Simulation summary

Calculations on Ti interstitial at the Lomer dislocation in Ge (space group Fd-3m) (Burgers vector 1/2⟨110⟩, line along ⟨110⟩, glide plane (001), core structure: 5/7 ring, one defect per 16.1 Å of line) with r2SCAN (remark: this method missed its lab check in Si; may be much too strong, as the cell's other dislocations add to the shear; the clean dislocation would itself be charged; the crystal between the cell's cores is strongly sheared) yield a binding energy to the dislocation (positive if they attract, Fermi level 12% of the way up the gap, charge +1 at the core and +2 in the bulk) of 0.73 eV. With rev-vdW-DF2, we obtain for S absorbed interstitially beneath the Si-terminated (021) surface of C49 TiSi2 (axes a < c < b, 1.2 S atoms/nm², most stable site up to 2.37 Å deep) (remark: the real surface would probably be partly covered by its own adatoms; a host atom moved far off its site; metastable, as a structure with a displaced host atom lies over 1 eV lower) a height of S above the clean surface's top atoms of -2.66 Å, a distance from S to the nearest Si of 2.23 Å, a distance from S to the nearest Ti of 2.31 Å and a Bader charge of S of -1.28 e. Calculations on [TeO2(C2H4NO2)(OH)3]2- in aqueous media (octahedral, singlet, ligand bound by 1 amine N; ligand, in any protonation state: glycinate) with ωB97M-V/SMD//B3LYP-D4 with no outer waters yield a HOMO energy of -9.696 eV, a LUMO energy (may be a diffuse state) of 0.136 eV, a continuum solvation energy of -885.7 kJ/mol and a dipole moment (about the center of mass) of 9.81 D. Calculations on the band of the Ga-C stretch of CH3 bonded to Ga (one mode per cell) at the reacting site before the step AlMe2* → AlMe* + Me* (earlier: AlMe3 monomer dissociates at its bond to Me) on bare amorphous InGaZnO4 (lateral cell size 1.2 nm²) with r2SCAN+rVV10 (remark: one small patch, and a learned potential made the glass) yield a mean length of the stretching bonds of 1.942 Å and a Cartesian force constant between the bond's two atoms (along the bond) of 12.5 eV/Å². With r2SCAN+rVV10//rev-vdW-DF2, we obtain for the reaction Ir(acac)(CO)2(g) + 1/2 CH3OH(g) → Ir(s) + Hacac(g) + 1/2 HCHO(g) + 2 CO(g) (Hacac: acetylacetone (enol), acac: acetylacetonate) (remark: this method missed its lab check, putting depositions too far uphill) an electronic reaction energy of 1.83 eV, a reaction free energy with each gas at 1 bar (200 °C) of 0.21 eV, a reaction free energy with each gas at 1 bar (300 °C) of -0.08 eV and a reaction free energy with each gas at 1 bar (400 °C) of -0.37 eV. Calculations on EtCpH adsorbed on Al-terminated Ni2Al3(10-11) (EtCpH: 1-ethylcyclopentadiene) with RPBE//rev-vdW-DF2 (remark: the same calculation in rev-vdW-DF2 missed its lab check) yield an adsorption energy (negative if bound) of -0.74 eV and a formation energy (against CH4(g) and H2(g)) of 7.21 eV. With r2SCAN+rVV10 on r2SCAN geometries, we obtain for (001) cleavage through a layer of substitutional Zr on Mo sites in MoSi2 (space group I4/mmm) (C11b-type structure, Zr coverage 2.44 nm⁻² (1 per 4 in-plane primitive cells), neutral supercell, cut across a 1.33 Å interplanar gap, both faces Si-terminated) (remark: not checked against measurements) a change in the rigid work of separation per Zr atom (from the pure crystal's) of -0.81 eV, a peak traction (in rigid separation, estimated at r2SCAN's peak opening) of 34.4 GPa and a relative change in the peak traction (from the pure crystal's, estimated at r2SCAN's peak opening) of -5.4 %. Calculations on the band of the antisymmetric Hf-N stretch of N bonded to two C and Hf (mixed with the rock of CH3 bonded to N; symmetric N-C stretch of CH3 bonded to N; one mode per cell) at the reacting site after the step O-H* + HfCp(NMe2)3 → O-Hf(NMe2)3* + CpH on OH-terminated α-cristobalite SiO2(101) with 4.9 single Si-OH groups per nm² (lateral cell size 1.6 nm²) with r2SCAN+rVV10 (remark: such values missed their lab check in r2SCAN+rVV10; the product may have lower forms) yield a harmonic wavenumber of 529 cm-1 and a harmonic wavenumber with D in place of H of 468 cm-1. With PBEsol on HSE06 geometries, we obtain for a nearest-neighbor La(Al)–C(O) pair in alpha-Al2O3 (charge -1, spin 1/2, about C1 symmetry, nucleus: Al with 5 O at 1.88 to 2.06 Å and 1 C at 1.89 Å, 1.89 Å from the atom with the most spin) a quadrupole coupling eQVzz/h of ²⁷Al of -14.8 MHz and a net spin on the atom (in its Voronoi cell) of 0.012 electrons. Calculations on the Pt(Ti) defect in rutile (O2Ti) (charge +2, spin 1, about C1 symmetry, nucleus: O with 1 Pt at 1.91 Å and 2 Ti at 2.14 to 2.16 Å, with the most spin, mean of 2 alike) with r2SCAN on HSE06 geometries yield a quadrupole coupling eQVzz/h of ¹⁷O of 6.84 MHz and a net spin on the atom (in its Voronoi cell) of 0.456 electrons. With PBEsol on r2SCAN geometries, we obtain for Ag on W's site in amorphous W64B20N16 (mean over sites) (remark: not checked against measurements; a learned potential made the glass; only 2 sites gave a value; sites were chosen for an easy hop of the host's atom) a binding energy to a neighbouring W vacancy (positive if they attract) of 0.83 eV, a barrier to hop into a neighbouring W vacancy of 0.16 eV and an activation energy of the vacancy hop relative to W's own (barrier difference less binding) of -1.40 eV. Calculations on a nearest-neighbor P(Si)–N(O) pair in zircon (O4SiZr) (charge -1, spin 1/2, about C1 symmetry, nucleus: Si with 4 O at 1.61 to 1.63 Å, 3.68 Å from the atom with the most spin) with r2SCAN on HSE06 geometries (remark: this charge is never the stable one) yield a net spin on the atom (in its Voronoi cell) of 0.005 electrons. With binary-encounter-Bethe (BEB) theory on G0W0 levels//ωB97X-D3(BJ), we obtain for gaseous TeI (name: tellurium monoiodide) (remark: not checked against measurements) an electron-impact ionization rate coefficient (Maxwellian electrons, kT = 2 eV) of 9.9e-16 m³/s, an electron-impact ionization rate coefficient (Maxwellian electrons, kT = 3 eV) of 6e-15 m³/s, an electron-impact ionization rate coefficient (Maxwellian electrons, kT = 5 eV) of 2.9e-14 m³/s and an electron-impact ionization rate coefficient (Maxwellian electrons, kT = 10 eV) of 1.1e-13 m³/s. Calculations on C2H4 adsorbed on bare Al(111) (coverage 0.91 per nm², intact) with r2SCAN+rVV10 (remark: this method missed its lab check) yield an adsorption energy (negative if bound) of -0.44 eV. With HSE06 on r2SCAN+rVV10 geometries, we obtain for antipolar orthorhombic (Pbca) Hf0.5Zr0.5O2 doped with 3.12 cat.% Ba, charge-compensated by oxygen vacancies on 1.56% of the O sites (in-plane cell vectors of the polar phase's (001) plane scaled by +3% biaxial strain, own orientation of lowest energy, one special quasi-random Zr16Hf15BaO63 cell) (remark: not checked against measurements) a highest filled level relative to the polar Pca21 film's (aligned at the anions) of -0.20 eV and a lowest empty level relative to the polar Pca21 film's (aligned at the anions) of 0.14 eV. Calculations on the gas-phase dissociative ionization e⁻ + B(NH2)(NHtBu)2 → B(NHtBu)2⁺ + NH2 + 2 e⁻ with B2GP-PLYP-D3(BJ)//ωB97X-D3(BJ) (remark: not checked against measurements) yield a thermochemical threshold energy at 0 K of 9.85 eV. Calculations on a Cl atom (bonded to Ge, and to Hf of the surface) of intact adsorbed GeCl4 on hydroxylated (-111) face of monoclinic-phase HfO2 bearing 2.3 terminal and 2.3 bridging OH groups per square nanometer (0.76 nm⁻² coverage) with HSE06 ΔSCF on r2SCAN+rVV10 geometries (remark: its lab check passed, but had no case like this; at best metastable, as a reacted form is lower) yield a core-level Cl 2p3/2 binding energy (from the vacuum level of the adsorbate-free surface, calibrated to one measured line) of 203.79 eV. With r2SCAN with half a core hole, we obtain for the O atom (of those within 4 Å) whose 1s level changes most at an O vacancy (charge +2) in amorphous In-Ga mixed oxide with a molar In-to-Ga ratio of 3:1 (remark: such values missed their lab check; a learned potential made the glass; some sites aren't minima in HSE06; some sites include a lasting rearrangement of the glass) an onset of the O K-edge absorption (where the cross-section reaches 0.25 Mb, with 1 eV broadening, calibrated to ZnO's measured peak, mean over the 6 sites where it's bonded to 3 In) of 530.89 eV, an onset of the O K-edge absorption (where the cross-section reaches 0.25 Mb, with 1 eV broadening, calibrated to ZnO's measured peak, mean over the 6 sites where it's bonded to 3 In and 1 Ga) of 531.73 eV, an onset of the O K-edge absorption (where the cross-section reaches 0.25 Mb, with 1 eV broadening, calibrated to ZnO's measured peak, mean over the 8 sites where it's bonded to 4 In) of 531.26 eV, a centroid of the O K-edge absorption (over 528 to 548 eV, with 1 eV broadening, calibrated to ZnO's measured peak, mean over 35 sites) of 538.47 eV, a centroid of the O K-edge absorption (over 528 to 548 eV, with 1 eV broadening, calibrated to ZnO's measured peak, lowest of 35 sites) of 537.73 eV and a centroid of the O K-edge absorption (over 528 to 548 eV, with 1 eV broadening, calibrated to ZnO's measured peak, highest of 35 sites) of 539.25 eV. Calculations on a Zn atom (with a share of the trapped electrons; neighbours O at 1.90, 1.96 and 2.08 Å; nearest metal Zn at 2.62 Å; 3.04 Å from the defect) at interstitial H (charge -1; as a hydroxyl; nearest metals Ga at 2.3 Å, In at 2.8 Å, In at 2.8 Å, In at 2.9 Å and Ga at 2.9 Å) in a-In–Ga–Zn–O with cation ratio In:Ga:Zn = 2:3:1 with HSE06 on r2SCAN geometries (remark: such values missed their lab check; a learned potential made the glass; metals trap two of the electrons, and in HSE06 such forms are almost never as stable as charge +1; includes a lasting rearrangement of the glass) yield a quadrupole coupling C_Q of ⁶⁷Zn of -16.9 MHz and a field-gradient asymmetry η of 0.80. Calculations on wz-AlN:Be,Zr with 12.5% Be and 12.5% Zr as percentages of all cation sites (zero pressure, single Al36Be6Zr6N48 SQS realization, lowest switching path found with all atoms free to move independently, 48 f.u.) with r2SCAN+rVV10 yield a volume per cation site (at the transition state) of 21.56 Å³, a c/a ratio (at the transition state) of 1.570 and a calculated band gap (at the transition state) of 2.28 eV. With r2SCAN, we obtain for the V(Ca) defect in cubic CaF2 (overall spin moment 0 μB when the defect charge is 0, 1 μB when it is -1) (remark: one vibration describes it poorly; from an extrapolated curve; such values missed their lab check) a Huang Rhys factor (charge 0, from the geometry of charge -1) of 36. With PBEsol on HSE06 geometries, we obtain for the P(Ga) defect in zinc-blende GaP (space group F-43m) (charge +1, spin 1/2, about C3v symmetry, nucleus: Ga with 4 P at 2.35 to 2.43 Å, 4.57 Å from the atom with the most spin, mean of 6 alike) a net spin on the atom (in its Voronoi cell) of 0.002 electrons. Calculations on a Ga atom (bonded to 4 O; 3.06 Å from the defect) at an O vacancy holding one H (charge -1; as H on metal; the missing O was bonded to 1 In and 2 Ga; nearest metals Ga at 1.7 Å, In at 1.8 Å, Ga at 2.2 Å, Ga at 3.2 Å and Ga at 3.3 Å) in amorphous In-Ga mixed oxide with a molar In-to-Ga ratio of 1:5 with r2SCAN (remark: not checked against measurements; a learned potential made the glass; metals trap two of the electrons, and in HSE06 such forms are almost never as stable as charge +1; without the cell's charged background, about 0.2 eV higher per unit of positive charge; with the core hole its sign may differ) yield an initial-state Ga 1s binding-energy shift (relative to its element's mean in the defect-free film) of 0.16 eV and an initial-state Ga 1s binding-energy shift (relative to the same atom without the defect) of 0.03 eV. Calculations on gaseous Ti(NEt2) (name: (diethylamido)titanium) with binary-encounter-Bethe (BEB) theory on G0W0 levels//ωB97X-D3(BJ) (remark: not checked against measurements; a ground state's spin is unsure) yield an electron-impact ionization rate coefficient (Maxwellian electrons, kT = 2 eV) of 2.5e-15 m³/s, an electron-impact ionization rate coefficient (Maxwellian electrons, kT = 3 eV) of 1.1e-14 m³/s, an electron-impact ionization rate coefficient (Maxwellian electrons, kT = 5 eV) of 4.5e-14 m³/s and an electron-impact ionization rate coefficient (Maxwellian electrons, kT = 10 eV) of 1.7e-13 m³/s.